Simulation summary

clean TiN(100) surface, F atom (bonded to C; one of 4 alike) of intact adsorbed hexafluorobutadiene, coverage 0.86 per nm² by PBEsol ΔSCF on r2SCAN+rVV10 geometries (remark: not checked against measurements; partly dissociated, with a bond stretched by over 18%; at best metastable, as a reacted form is lower) → ΔE_B(F 1s) + Φ(adsorbate-free surface), relative to the average over 4 F bonded to C in gaseous C4F6 -4.52 eV
bare anatase TiO2(101), F atom (bonded to C; one of 4 alike) of intact adsorbed hexafluorobutadiene, coverage 0.86 per nm² by HSE06 ΔSCF on r2SCAN+rVV10 geometries (remark: not checked against measurements; at best metastable, as a reacted form is lower) → gas-phase-referenced F 1s CLS (C4F6, F bonded to C, F–C 1.31 Å) -0.30 eV